Crystal; System; Functional; Remark; Mean ICOHP of the intact back bonds to Ir before the modification (surface Ir bonded to 1 Cl of the added atoms) [eV]; Mean ICOHP of the intact back bonds to Ir after the modification (surface Ir bonded to 1 Cl of the added atoms) [eV]
initially bare Ir(111), after adsorbing 15.7 Cl per nm²; 0.76 nm² cell; r2SCAN+rVV10; "a rebuilt layer, which a real surface needn't reach; from a provisional projection"; -1.53; -1.54